First-principles data

At the rev-vdW-DF2 level, the band of the antisymmetric Si-O stretch of O bonded to two Si (one mode per cell) at the reacting site after the step O-H* + Si(nPr)(OMe)3 → O-Si(nPr)(OMe)2* + MeOH on low-cristobalite SiO₂(101) (single-silanol coverage: 4.9 nm⁻²) (1.6 nm² cell) (remark: such values missed their lab check in r2SCAN+rVV10; the product may have lower forms) shows a harmonic frequency of 1106 cm^-1.
At the LAK + Boltzmann transport with a constant mean free path level, yttrium iridium silicide (YIrSi) (space group Pnma) (r2SCAN structure, axes b < a < c) (remark: not checked against measurements) shows an orbital magnetoresistance with the field perpendicular to the current (three-axis average, field × mean free path = 100 T nm) of 0.45 %, an orbital magnetoresistance with the field perpendicular to the current (three-axis average, field × mean free path = 1000 T nm) of 25 %, an orbital LMR at B × MFP = 100 T nm (mean of three axes) of 0.22 % and an orbital LMR at B × MFP = 1000 T nm (mean of three axes) of 9.6 %.
At the B2GP-PLYP-D3(BJ)//ωB97X-D3(BJ) level, dissociative electron attachment to gas-phase CHF₂CHF yielding F⁻ and CHF₂CH (parent molecule: 1,2,2-trifluoroethyl radical) (remark: not checked against measurements) shows a 0 K thermochemical threshold energy of 1.78 eV.
At the r²SCAN+rVV10 level, wurtzite Al0.83Sc0.17N with Gd on 4.17% of the cation sites (stress-free, one quasi-random Al38Sc8Gd2N48 cell) shows a mean BEC of N perpendicular to c of -2.69 e and a mean transverse (Born) effective charge Z*_T of N for displacement and polarization along c of -2.82 e.
According to transition-state theory on optB88-vdW//r²SCAN+rVV10, the reaction O-H* + Hf(NMe2)4 → O-Hf(NMe2)3* + HNMe2 (Hf(NMe2)4 = tetrakis(dimethylamido)hafnium) at a full inhibitor layer of CF3COOH (bound by CF3COOH + OH* → C2O2F3* + H2O; 4.2 per nm²), less one molecule per cell, on amorphous HfO₂ with 6.7 OH per 100 Å² of surface (1.19 nm² cell, gas at 10 Pa) (remark: not checked against measurements; from a constrained structure, not a true saddle; one patch of a glass that a learned potential made; with estimated vibrations) has a log10(net TOF / s⁻¹) at 150 °C, without competing reactions of 1.1, a log10(net TOF / s⁻¹) at 250 °C, without competing reactions of -0.1 and a log10(net TOF / s⁻¹) at 350 °C, without competing reactions of -1.0.
According to scalar-relativistic MP2, the K–Sc pair (neutral atoms, isolated) (lowest electronic state found, relative to the separate atoms) (remark: not checked against measurements; less sure, as one determinant describes the pair poorly) has a V(r = 0.6 Å) of 531.4 eV.
At the RPBE//rev-vdW-DF2 level, the COH* → OH* + C* step on silicon-terminated C54-TiSi₂(111) (remark: not checked against measurements; the surface itself rearranges) shows a reaction energy with each species adsorbed separately of -1.45 eV.
According to r²SCAN-D4//ωB97X-D3(BJ), the gas-phase dissociative electron attachment e⁻ + SiBr2I → SiBrI + Br⁻ (remark: not checked against measurements) has a 0 K thermochemical threshold energy of -0.80 eV.
According to r²SCAN+rVV10, Hf-substituted anatase TiO₂ (6 Hf on Ti sites per 8 formula units) (one quasi-random cell, stress-free, space group C2/m, the ideal anatase cell's axes a ≤ b) (remark: not checked against measurements) has a length of lattice vector a of 3.932 Å, a b of 3.934 Å, a c of 10.282 Å, a V_f.u. of 39.76 Å^3 and a largest departure of a unit-cell angle from 90° of 0.2 deg.
According to DFT (LDA), antipolar orthorhombic (Pbca) ZrO2 with Ba on 3.12% of the cation sites and compensating vacancies on 1.56% of the O sites (clamped to the polar phase's (111) plane at +3% biaxial strain, in its own lowest orientation, one quasi-random Zr31BaO63 cell) (remark: not checked against measurements) has a shortest axis of the pseudocubic unit cell of 5.077 Å, an intermediate edge length of the pseudocubic cell of 5.118 Å and a max(a_pc, b_pc, c_pc) of 5.292 Å.
According to r²SCAN+rVV10, a 6-atom Ir cluster on bare TiN(100) (lowest form found, unreacted with the surface) (remark: this method missed its lab check; a larger cell may hold a lower, longer shape) has an E_b/n relative to isolated adatoms (positive = attractive) of 1.16 eV, a single-atom removal energy, referenced to an isolated adatom on the surface of 1.31 eV, an excess energy per atom relative to the bulk metal of 1.74 eV, an E_b = (E_slab + n E_atom − E_cluster/slab)/n of 5.84 eV, an energy to split into supported clusters of 4 and 2 atoms of 1.71 eV and an energy to split into supported clusters of 3 and 3 atoms of 2.13 eV.
According to ωB97M-V without VV10//ωB97X-D3(BJ), gaseous Ru(C4H6)(CO)3 (name: (butadiene)tricarbonylruthenium) has a net dipole moment of 1.88 D.
At the CCSD(T)//ωB97X-D3(BJ) level, the gas-phase dissociative ionization e⁻ + HfCl(NH3) → HfCl + NH3⁺ + 2 e⁻ (remark: not checked against measurements) shows a 0 K thermochemical threshold energy of 11.19 eV.
At the rev-vdW-DF2 level, the reaction Ru(C6H6)(chd)* + O* → Ru(cyclo[CH2CHCHCHCHCH])(C6H6)* + OH* on Ru(0001) precovered with 7.5 O per nm² (1.59 nm² cell, chd: 1,3-cyclohexadiene) (remark: this method missed its lab check on clean surfaces' barriers) shows an activation energy E_a (reference: reactants adsorbed separately) of 1.46 eV.
At the one-shot HSE06 on r²SCAN+rVV10 orbitals and geometries level, a free-standing (110) film of 10 cation layers cut from rock salt (Fm-3m) MgO (2×2 cell, with 2 HCl taken up on each face per 50 Å² cell) (remark: not checked against measurements; sensitive to the arrangement of H) shows a change in ionization potential relative to the bare film (from the bulk VBM, averaged over both surfaces) of 2.17 eV.
According to PBE0-D3(BJ), the gas-phase reaction NbF4(OEt) → NbF4 + OEt (remark: not checked against measurements) has a bond dissociation enthalpy at 298 K of 366.0 kJ/mol and a ΔrS(298 K, 1 bar) of 175 J/(mol K).
At the DFT (r2SCAN) level, an H atom (of a hydroxyl; nearest O at 0.975 and 2.36 Å; its O has Zn at 2.20 Å (which has 4 O), In at 2.21 Å (5 O), In at 2.26 Å (5 O)) at interstitial H (charge +1; as a hydroxyl; nearest metals Zn at 2.6 Å, In at 2.6 Å, In at 2.7 Å, Zn at 2.9 Å and Zn at 3.1 Å) in underdense amorphous InGaZnO₄ of density 5.24 g/cm³ (remark: such values missed their lab check, which had only other elements; a learned potential made the glass) shows a quadrupolar coupling C_Q(²H) of 0.274 MHz and an electric field gradient asymmetry parameter of 0.04.
At the ωB97M-V/C-PCM//B3LYP-D4 level, the aqueous cleavage of the Nb-N bond of NbO(OH)2-NHNbO(OH)2 (a cluster model of the oxidised surface of a nitride of Nb) by HCl (3 further explicit waters, etchant at 1 mol/L, its parts already together, a path on which the metal first binds the new group) (remark: this method missed its lab check; the change with temperature is unreliable; rough, as its top isn't a saddle; the metal has fewer neighbors than in many solids, so may react far more easily than its film; the metal may hold too few waters; ωB97M-V's barriers on metals are below measured ones; forms with a further bridge, which can be much lower, were left out) shows a log10 of the per-bond transition state theory rate in s⁻¹ at 80 °C with 1 M preformed etchant complex of 8.8.
According to r²SCAN+rVV10, the reaction O-H* + TiCl4 → O-TiCl3* + HCl on amorphous Al₂O₃ with 7.2 OH per 100 Å² of surface (1.11 nm² cell) (remark: one patch of a glass that a learned potential made; other bonds change too; the slab has a lower form) has a length of the new Ti-O bond in the product of 1.71 Å.
At the rev-vdW-DF2 level, N-substituted tetragonal MoSi₂(112) (Si-terminated, one Si → N, site depth 4.4 Å) (N relaxes off the site) (remark: this method missed its lab check on pure metals) shows an E_subst for N replacing Si, with μ(N) = E(NH₃, gas) − (3/2)E(H₂, gas) and μ(Si) = E(solid Si) per atom of 3.81 eV.
At the DFT (r2SCAN) level, cleavage along the (110) plane of intermetallic RhAl (space group Pm3̄m) (cut between atomic planes 2.10 Å apart, with Rh and Al outermost on both sides) shows a rigid decohesion energy at an opening of 1.05 Å of 2.575 J/m², a rigid decohesion energy at an opening of 1.4 Å of 3.178 J/m², a rigid decohesion energy at an opening of 1.9 Å of 3.713 J/m², a rigid decohesion energy at an opening of 2.6 Å of 4.059 J/m², a rigid decohesion energy at an opening of 3.6 Å of 4.205 J/m² and an energy per unit area to pull the two halves far apart without relaxation of 4.244 J/m².
According to scalar-relativistic r²SCAN, the P–Ta pair (neutral atoms, isolated) (lowest electronic state found) has a HOMO energy at 0.25 Å of -5.20 eV, a HOMO energy at 0.3 Å of -5.56 eV, a HOMO energy at 0.35 Å of -6.03 eV, a HOMO energy at 0.4 Å of -4.92 eV, a HOMO energy at 0.45 Å of -4.01 eV and a HOMO energy at 0.5 Å of -4.75 eV.
At the DFT (r2SCAN) level, an O atom (bonded to 2 Ga and 1 Zn; 3.93 Å from the defect) at an O vacancy holding one H (charge +1; as H on metal; the missing O was bonded to 2 Ga and 1 Zn; nearest metals Ga at 1.8 Å, Zn at 2.3 Å, Ga at 2.3 Å, Zn at 3.1 Å and Ga at 3.1 Å) in amorphous In-Ga-Zn-O (In:Ga:Zn = 1:3:6) (remark: not checked against measurements; a learned potential made the glass; without the cell's charged background, about 0.2 eV higher per unit of positive charge; with the core hole its sign may differ) shows an initial-state O 1s core-level binding energy shift relative to the O average in the defect-free film of 0.38 eV and an O 1s BE shift (initial state only, same atom, defective minus pristine) of 0.05 eV.
According to RPBE on r²SCAN geometries, interstitial Sn in amorphous Ru₃₇Ta₃₇N₂₆ (relaxed from the largest voids, mean over sites) (remark: the same calculation in r2SCAN missed its lab check; a learned potential made the glass; other atoms move most in some hops; single hops understate the barrier to diffusion) has a lowest barrier for a single hop of 2.18 eV and a dissolution energy at the saddle point of the lowest-barrier hop, relative to bulk Sn of 4.04 eV.